At the DFT-PBEsol level, the (100) surface of YSc2InN4 (space group I-4m2) (4.6 Å film) shows an electron affinity of 2.65 eV.
At the DFT-PBE level, BaCu3Ga4 (space group P4/mmm) shows a density of states within about 0.4 eV of the Fermi level of 0.437 states/eV per atom.
At the PBE0 level, LiSrIn3P4 (space group P-43m) shows a calculated widest gap near the Fermi level of 1.840 eV and a calculated gap between filled and empty levels of 1.840 eV.
At the vdW-DF level, the (101) facet of CoIrSi4 (space group P4/mmm) (t_film = 9.6 Å) shows a work function of 5.03 eV.
At the RPBE level, Li3InGa (space group R3m) shows a bulk modulus of 31 GPa.
At the DFT-r2SCAN level, the (001) facet of MnP-type palladium monosilicide (t_film = 9.1 Å) (remark: doubtful: it includes the strain energy of another functional's geometry) shows a surface energy of 1.69 J/m2.
At the PBE+D3(BJ) level, Ga3Al3P4Sb2 (space group Pmm2) (remark: doubtful: it includes the strain energy of another functional's geometry) shows a formation energy of -0.32 eV/atom.
According to PET-OMat-S (machine-learned potential), ScIn3C3 (space group P-6m2) has a shear modulus (Hill average) of 23.14 GPa, a Young's modulus (Hill average) of 63.34 GPa, an elastic constant C11 of 149.8 GPa, an elastic constant C12 of 89.58 GPa, an elastic constant C13 of 39.36 GPa and an elastic constant C33 of 112.7 GPa.
At the BLYP level, the (110) facet of HfPtS2Se2 (space group Imm2) (t_film = 10.6 Å) shows an electron affinity of 5.12 eV.
According to MACE-MPA-0 (machine-learned potential), TiTaAl2 (space group Pmmm) has a shear modulus (Hill average) of 68.87 GPa, a Young's modulus (Hill average) of 180.2 GPa, a Poisson's ratio (Hill average) of 0.308, a longitudinal speed of sound in a polycrystal of 5.870 km/s, a transverse speed of sound in a polycrystal of 3.093 km/s and an elastic Debye temperature of 406.0 K.
At the DFT (LDA) level, the (100) surface of Li3Ga2AlO6 (space group C2/m) (4.3 Å film) shows a surface energy of 1.84 J/m2.
At the DFT-r2SCAN level, the (11-20) facet of CsCd4As3 (space group R-3m) (t_film = 9.0 Å) shows a surface energy of 0.38 J/m2.